compound, system, functional, remark, energy relative to AcB CaB stacking [meV per unit cell], vertical distance between the nearest atomic planes of adjacent layers [Å]
bilayer of BiTeCl (Te-Bi-Cl from the bottom) on BiTeCl (Cl-Bi-Te from the bottom) midway between AcB CaB and AcB AbC stacking, "sites lettered from the bottom, anions in capitals", rev-vdW-DF2, not checked against measurements; sensitive to the choice of valence shells, 24.85, 3.327
bilayer of HfSSe (S-Hf-Se from the bottom) on HfSSe (Se-Hf-S from the bottom) midway between AcB CaB and AcB AbC stacking, "sites lettered from the bottom, anions in capitals", rev-vdW-DF2, not checked against measurements; sensitive to the choice of valence shells, 11.98, 3.107